First-principles data

Mo (molybdenum) (No. 229), randomly placed interstitial H atoms, c = 6.0/100 per lattice site, no phonons, direction-averaged
functional: PBEsol + Kubo-Greenwood
remark: not checked against measurements
residual resistivity ρ0: 4.7 micro-ohm cm
concentration-normalised residual resistivity of the defects: 0.78 μΩ cm per % of sites